Calculated properties

We ran DFT-PBE on SbTe4 (space group P4/mcc) and found that its volume is 33.8 Å³ per atom.

We ran DFT-PBE on Ba3ZrTi2O9 (space group Pmm2) (biaxially strained by +2.4% in the (001) plane) and found that its energy relative to the unstrained cell is 13.20 meV/atom and its mean in-plane stress, positive in tension is 6.297 GPa.

We ran DFT (r2SCAN) on W7Mo (space group P-4m2) (uniaxial strain ∥ [001]: +0.8%) and found that its density of states within about 0.2 eV of the Fermi level is 0.296 states/eV per atom.

We ran PBE+D3(BJ) on Mo4S7Se (space group Pm) and found that its volume is 17.6 Å³ per atom.

When WMoN2 (space group Imm2) (uniaxial strain ∥ [010]: +2.4%) is calculated with DFT-PBE, the volume is 10.4 Å³ per atom.

When α2-Ti3Al (+2.4% [0001]/[1-100] shear strain) is calculated with MEAM (force field), the energy relative to the unstrained cell is 1.387 meV/atom and the shear stress is 1.089 GPa.

When MnFePtCo (space group Pmmm) is calculated with rSCAN, the magnetic moment is 0.00 μB per atom.

We ran DFT-PBEsol on Tl8C4Te2SeS (space group R3m) (biaxially strained by -1% in the (11-20) plane) and found that its volume is 24.7 Å³ per atom.

When TaNbAsP (space group Imm2) (biaxially strained by +1% in the (100) plane) is calculated with DFT (LDA), the energy relative to the unstrained cell is 3.095 meV/atom and the mean in-plane stress, positive in tension is 3.192 GPa.

When Mg3CdO4 (space group Pm-3m) (+2% equibiaxial strain in (001), other strain components zero) is calculated with PBE+D3(BJ), the calculated band gap is 0.94 eV.

We ran DFT-PBEsol on CoGa3 (space group P4_2/mnm) (uniaxial strain ∥ [001]: -0.5%) (remark: doubtful: the average over energy may be far from the value at the Fermi level itself, and can even change the other way) and found that its density of states within about 0.4 eV of the Fermi level is 0.339 states/eV per atom.

When VAsP (space group Pnma) is calculated with DFT-PBE, the magnetic moment is 0.00 μB per atom.

When Ni (space group Im-3m) is calculated with DFT (r2SCAN) (remark: doubtful: the cell is unstable against strain in DFT), the elastic constant C11 is 153.0 GPa, the elastic constant C12 is 242.6 GPa and the elastic constant C44 is 171.2 GPa.

We ran DFT-PBE on In2BAlN4 (space group Cm) and found that its density is 5.572 g/cm³, its mean distance to the nearest neighbour is 1.797 Å, its lattice constant a is 11.91 Å, its lattice constant b is 3.279 Å, its lattice constant c is 5.504 Å and its β of the conventional cell is 116.2 °.

When Ag3BSe3 (space group R-3c) is calculated with DFT-PBE, the formation energy is -0.05 eV per atom.

We ran HSE06@PBE on PbSi4C7 (space group P-6) (uniaxially strained by +1.5% along [1-100], zero transverse strain) and found that its calculated smallest direct gap is 0.681 eV.

We ran DFT (LDA) on NbMo3S8 (space group P-6m2) (biaxially strained by -3% in the (0001) plane) and found that its density of states within about 0.4 eV of the Fermi level is 0.197 states/eV per atom.

When PbSiP2 (space group P3m1) (pressure: 2 GPa) is calculated with PBE+D3(BJ), the calculated band gap is 0.00 eV.

When Ga4AlSb5 (space group I-4) is calculated with WC (remark: doubtful: it includes the strain energy of another functional's geometry), the formation energy is -0.13 eV per atom.

When Li2Sb2O3Te3 (space group R3) (-2% uniaxial strain along [0001]) is calculated with DFT-PBEsol, the lattice constant a is 5.649 Å, the lattice constant c is 22.12 Å, the density is 5.608 g/cm³, the mean distance to the nearest neighbour is 2.339 Å, the shortest distance from Te to its first shell of neighbours is 2.917 Å and the longest distance from Te to its first shell of neighbours is 3.328 Å.

When MoFe2B4 (space group Immm) (uniaxial strain ∥ [010]: -0.5%) is calculated with DFT (r2SCAN), the magnetic moment is 0.29 μB per atom.

We ran GFN1-xTB (tight binding) on zinc-blende SnGe and found that its energy relative to the I-4m2 structure is 130.6 meV/atom.

When In4As3Sb (space group P3m1) is calculated with optB88-vdW, the formation energy is -0.19 eV per atom.

We ran GFN1-xTB (tight binding) on GeSi5N8 (space group Pm) and found that its hole mass (harmonic mean over directions) is 1.833 m_e.